DFT results

| Formula | Space group | Case | Theory | Result |
|---|---|---|---|---|
| Mg2Zr2Ti | I4/mmm, tetragonal | neutral native Zr interstitial (Zr_i), 65 atoms per supercell | DFT (PBEsol) | average DOS within approximately ±0.4 eV of the Fermi level 0.795 states/eV per atom |
| MoNi7 | Amm2, orthorhombic | - | N12 | average DOS within approximately ±0.4 eV of the Fermi level 1.393 states/eV per atom |
| Sc8Ni6InSn | P2/m, monoclinic | - | HSE06 hybrid DFT | average DOS within approximately ±0.4 eV of the Fermi level 0.482 states/eV per atom; maximum phonon frequency at Γ (simulation cell) 262.2 1/cm |
| CoTeS2 | R-3m, rhombohedral | - | HSE06 hybrid DFT | average DOS within approximately ±0.4 eV of the Fermi level 0.230 states/eV per atom |
| ordered HfS0.75SeTe0.25 | P3m1, trigonal | Lu on the Hf site (Lu_Hf) (site 2 of 4), 1 of 12 replaced | DFT (PBEsol) | average DOS within approximately ±0.4 eV of the Fermi level 0.171 states/eV per atom |
| La5Ru2Sn | Fmmm, orthorhombic | - | HISS | average DOS within approximately ±0.4 eV of the Fermi level 0.726 states/eV per atom |
| ordered W3Se1.5S0.5 | Amm2, orthorhombic | - | GFN1-xTB (tight binding) | average DOS within approximately ±0.4 eV of the Fermi level 0.668 states/eV per atom |
| RuCo2Ag | P3m1, trigonal | - | r2SCAN meta-GGA | average DOS within approximately ±0.4 eV of the Fermi level 0.844 states/eV per atom; electron spin polarization in an energy window around EF -26.10 %; largest single-site spin moment (m_max) 1.916 μ_B |